transition-state theory on r²SCAN+rVV10 predicts that the reaction O-H* + HfCp(OMe)3 → O-Hf(OMe)3* + CpH (HfCp(OMe)3 = (cyclopentadienyl)trimethoxohafnium) on a-Al2O3 with a surface OH coverage of 7.2 per nm² (cell footprint 1.11 nm², gas pressure set to 10 Pa) (remark: this method missed its lab check on sticking probabilities; a higher saddle may lie on the way; a lower path may exist; crowded by its periodic images; one patch of a glass that a learned potential made; other bonds change too; the slab has a lower form; with estimated vibrations) has a log10 of the net rate per site in s⁻¹ at 150 °C, ignoring competing reactions of 0.8, a log10 of the net rate per site in s⁻¹ at 250 °C, ignoring competing reactions of 2.6, a log10 of the net rate per site in s⁻¹ at 350 °C, ignoring competing reactions of 1.5 and a log10 of the net rate per site in s⁻¹ at 450 °C, ignoring competing reactions of 0.5.
transition-state theory on ωB97M-V//r²SCAN+rVV10 predicts that the reaction O-[C5H13O2Si]* + Mo(NtBu)2(NMe2)2 → O-Mo(NtBu)2(NMe2)* + [C5H13O2Si]NMe2 (Mo(NtBu)2(NMe2)2 = bis(tert-butylimido)bis(dimethylamido)molybdenum) at a full inhibitor layer of trimethoxy(propyl)silane (bound by Si(nPr)(OMe)3 + H* → SiC5H13O2* + CH4O; 2.8 per nm²), less one molecule per cell, on a-SiO2 with a surface OH coverage of 4.1 per nm² (cell footprint 1.45 nm², gas pressure set to 10 Pa) (remark: not checked against measurements; an unconfirmed saddle; one patch of a glass that a learned potential made; the separated products may be too high; the slab has a lower form; with estimated vibrations) has a log10 of the net rate per site in s⁻¹ at 150 °C, ignoring competing reactions of -19.3, a log10 of the net rate per site in s⁻¹ at 250 °C, ignoring competing reactions of -16.8 and a log10 of the net rate per site in s⁻¹ at 350 °C, ignoring competing reactions of -15.0.
transition-state theory on r²SCAN+rVV10 gives the reaction Ru(EtCp)2 → Ru(EtCp)* + EtCp* (Ru(EtCp)2 = bis(ethylcyclopentadienyl)ruthenium) on amorphous HfO2 with 6.7 OH per nm² (1.19 nm² cell, gas at 10 Pa) (remark: this method missed its lab check on sticking probabilities; crowded by its periodic images; one patch of a glass that a learned potential made; the product can fall back, so it assumes a further step that takes 1 s; the saddle may be that of another motion; with estimated vibrations) a log10 of the net rate per site in s⁻¹ at 150 °C, ignoring competing reactions of -35.0, a log10 of the net rate per site in s⁻¹ at 250 °C, ignoring competing reactions of -29.6, a log10 of the net rate per site in s⁻¹ at 350 °C, ignoring competing reactions of -27.2 and a log10 of the net rate per site in s⁻¹ at 450 °C, ignoring competing reactions of -25.5.
transition-state theory on rev-vdW-DF2//r²SCAN+rVV10 predicts that the reaction Mo(PhEt)2 → Mo(PhEt)* + PhEt* (Mo(PhEt)2 = bis(ethylbenzene)molybdenum) at a full inhibitor layer of 3-hexyne (bound by hexyne → C6H9* + ½ H2; 2.8 per nm²), less one molecule per cell, on clean TiN(100) (cell footprint 1.78 nm², gas pressure set to 10 Pa) (remark: not checked against measurements; a by-product's leaving isn't counted; a structure isn't fully relaxed; from a constrained structure, not a true saddle; other bonds change too; the inhibitors move aside, over an unknown barrier; with estimated vibrations) has a log10 of the net rate per site in s⁻¹ at 150 °C, ignoring competing reactions of -12.9, a log10 of the net rate per site in s⁻¹ at 250 °C, ignoring competing reactions of -10.8 and a log10 of the net rate per site in s⁻¹ at 350 °C, ignoring competing reactions of -9.6.
transition-state theory on rev-vdW-DF2//r²SCAN+rVV10 gives the reaction HfCp(NMe2)3 → Hf(C5H5)(NMe2)2* + NMe2* (HfCp(NMe2)3 = (cyclopentadienyl)tris(dimethylamido)hafnium) at a full inhibitor layer of ethanol (bound by EtOH → C2H5O* + ½ H2; 4.7 per nm²), less one molecule per cell, on clean Cu(111) (cell footprint 1.48 nm², gas pressure set to 10 Pa) (remark: not checked against measurements; a product has no bond to the surface, and might desorb; an unconfirmed saddle; includes a rearrangement of the surface; the inhibitors move aside, over an unknown barrier; the product can fall back, so it assumes a further step that takes 1 s; with estimated vibrations) a log10 of the net rate per site in s⁻¹ at 150 °C, ignoring competing reactions of -8.7, a log10 of the net rate per site in s⁻¹ at 250 °C, ignoring competing reactions of -10.3 and a log10 of the net rate per site in s⁻¹ at 350 °C, ignoring competing reactions of -11.4.
transition-state theory on rev-vdW-DF2//r²SCAN+rVV10 predicts that the reaction [C4H7O]* + Mo(NtBu)2(NMe2)2 → NMe2* + [C4H7O]Mo(NtBu)2(NMe2)* (Mo(NtBu)2(NMe2)2 = bis(tert-butylimido)bis(dimethylamido)molybdenum) at a full inhibitor layer of butanal (bound by butanal → C4H7O* + ½ H2; 4.0 per nm²) on clean W(110) (cell footprint 1.48 nm², gas pressure set to 10 Pa) (remark: not checked against measurements; a higher saddle may lie on the way; the product can fall back, so it assumes a further step that takes 1 s; the top may be a constrained point on the way into the layer; with estimated vibrations) has a log10 of the net rate per site in s⁻¹ at 150 °C, ignoring competing reactions of -45.7, a log10 of the net rate per site in s⁻¹ at 250 °C, ignoring competing reactions of -38.2 and a log10 of the net rate per site in s⁻¹ at 350 °C, ignoring competing reactions of -33.8.
transition-state theory on rev-vdW-DF2//r²SCAN+rVV10 predicts that the reaction MoOF4 → MoOF3* + F* on clean Mo(110) (cell footprint 1.12 nm², gas pressure set to 10 Pa) (remark: this method missed its lab check on sticking probabilities; an upper limit; no saddle was found) has a log10 of the net rate per site in s⁻¹ at 150 °C, ignoring competing reactions of 4.3, a log10 of the net rate per site in s⁻¹ at 250 °C, ignoring competing reactions of 4.2, a log10 of the net rate per site in s⁻¹ at 350 °C, ignoring competing reactions of 4.2 and a log10 of the net rate per site in s⁻¹ at 450 °C, ignoring competing reactions of 4.2.
transition-state theory on r²SCAN+rVV10 gives the reaction O-H* + Zr(NMe2)4 → O-Zr(NMe2)3* + HNMe2 (Zr(NMe2)4 = tetrakis(dimethylamido)zirconium) at a full inhibitor layer of bis(dimethylamino)dimethylsilane (bound by SiMe2(NMe2)2 + H* → SiC4H12N* + C2H7N; 2.3 per nm²) on hydroxylated monoclinic ZrO2(-111), with 4.5 bridging OH per nm² (1.33 nm² cell, gas at 10 Pa) (remark: not checked against measurements; from a constrained structure, not a true saddle; the final products' energy is unknown; the reference layer relaxed to a lower form; with estimated vibrations) a log10 of the net rate per site in s⁻¹ at 150 °C, ignoring competing reactions of -61.7, a log10 of the net rate per site in s⁻¹ at 250 °C, ignoring competing reactions of -51.5 and a log10 of the net rate per site in s⁻¹ at 350 °C, ignoring competing reactions of -44.5.
transition-state theory on rev-vdW-DF2//r²SCAN+rVV10 predicts that the reaction O-H* + Zr(NMe2)4 → O-Zr(NMe2)3* + HNMe2 (Zr(NMe2)4 = tetrakis(dimethylamido)zirconium) on OH-covered Cu2O(100) (5.6 bridging OH per nm²), a model for native Cu oxide (cell footprint 1.43 nm², gas pressure set to 10 Pa) (remark: this method missed its lab check on sticking probabilities; a higher saddle may lie on the way; an upper limit; includes a rearrangement of the surface; no saddle was found) has a log10 of the net rate per site in s⁻¹ at 150 °C, ignoring competing reactions of 4.2, a log10 of the net rate per site in s⁻¹ at 250 °C, ignoring competing reactions of 4.1, a log10 of the net rate per site in s⁻¹ at 350 °C, ignoring competing reactions of 4.1 and a log10 of the net rate per site in s⁻¹ at 450 °C, ignoring competing reactions of 4.1.
transition-state theory on ωB97M-V//r²SCAN+rVV10 predicts that the reaction NH2* + triazole → C2H2N3* + NH3 (triazole = 1,2,4-triazole) on amorphous Si3N4 with 4.3×10¹⁴ cm⁻² NH2 and 4.3×10¹⁴ cm⁻² NH (cell footprint 1.16 nm², gas pressure set to 10 Pa) (remark: r2SCAN+rVV10 missed its lab check on sticking probabilities; a lower path may exist; its edge-sharing tetrahedra may be unusually reactive; one patch of a glass that a learned potential made; the slab has a lower form) has a log10 of the net rate per site in s⁻¹ at 150 °C, ignoring competing reactions of -5.4, a log10 of the net rate per site in s⁻¹ at 250 °C, ignoring competing reactions of -4.4, a log10 of the net rate per site in s⁻¹ at 350 °C, ignoring competing reactions of -3.8 and a log10 of the net rate per site in s⁻¹ at 450 °C, ignoring competing reactions of -3.3.
transition-state theory on ωB97M-V//r²SCAN+rVV10 gives the reaction Ru(tmm)(CO)3 → Ru(tmm)(CO)2* + CO (Ru(tmm)(CO)3 = tricarbonyl(trimethylenemethane)ruthenium) at a full inhibitor layer of (dimethylamino)trimethylsilane (bound by SiMe3(NMe2) + H* → SiC3H9* + C2H7N; 2.5 per nm²) on NH2/OH/NH-terminated amorphous Si2N2O (1.7, 3.4 and 3.4 groups/nm², respectively) (cell footprint 1.18 nm², gas pressure set to 10 Pa) (remark: not checked against measurements; a spectator ligand has slipped on or left its metal; from a constrained structure, not a true saddle; its edge-sharing tetrahedra may be unusually reactive; one patch of a glass that a learned potential made; the slab has a lower form; with estimated vibrations) a log10 of the net rate per site in s⁻¹ at 150 °C, ignoring competing reactions of -25.2, a log10 of the net rate per site in s⁻¹ at 250 °C, ignoring competing reactions of -20.4 and a log10 of the net rate per site in s⁻¹ at 350 °C, ignoring competing reactions of -17.1.
transition-state theory on HSE06-D3(BJ)//r²SCAN+rVV10 gives the reaction AcOH → OAc* + H* (by O-H scission; AcOH = acetic acid) on a-TiO2 with a surface OH coverage of 4.1 per nm² (cell footprint 1.46 nm², gas pressure set to 10 Pa) (remark: r2SCAN+rVV10 missed its lab check on sticking probabilities; one patch of a glass that a learned potential made; the product can fall back, so it assumes a further step that takes 1 s; with estimated vibrations) a log10 of the net rate per site in s⁻¹ at 150 °C, ignoring competing reactions of -2.4, a log10 of the net rate per site in s⁻¹ at 250 °C, ignoring competing reactions of -3.9, a log10 of the net rate per site in s⁻¹ at 350 °C, ignoring competing reactions of -5.6 and a log10 of the net rate per site in s⁻¹ at 450 °C, ignoring competing reactions of -6.8.